Computed values

| Formula | System | Functional | Remark | Grafting energy per molecule from the vapour onto the ungrafted surface (favourable when negative) [eV] |
|---|---|---|---|---|
| clean Cu(100) | ordered monolayer of the phosphonic acid C18H39O3P (R-PO(OH)2 → RPO3H* + ½ H2, R = octadecyl), areal density 4.51 nm⁻², 2-molecule supercell | optB88-vdW on rev-vdW-DF2 geometries | not checked against measurements | -3.99 |